Formula; Symmetry; System; Method; Mean-field T_C from exchange constants fitted to the energies of magnetic configurations [K]
Rb3Cr4F12 (rubidium chromium fluoride); R-3m; -; r2SCAN+U fit to orders, mean field; 193
VOF; P41212; transition: Curie; r2SCAN fit to orders, mean field; 285
CsCoCrCl6 (cesium cobalt chromium chloride); F-43m; transition: Curie; r2SCAN+U fit to orders, mean field; 226
orthorhombic DyMnO3; -; -; r2SCAN+U fit to orders, mean field; 155
Cr2TaO6 (chromium tantalum oxide); P21; -; r2SCAN+U+rVV10 fit to orders, mean field; 729
MnCrTe2I; Pnma; transition: Curie; r2SCAN+rVV10 fit to orders, mean field; 480
CsKFe2O4 (cesium potassium iron oxide); I-4; transition: Curie; r2SCAN fit to orders, mean field; 1873
Li3Ni4O7 (lithium nickel oxide); R3; -; r2SCAN+U+rVV10 fit to orders, mean field; 351